## D019 Mg0.25Cd0.75 (P63/mmc), (0001) facet, 10.0 Å thick film
DFT (LDA) results
electron work function: 4.26 eV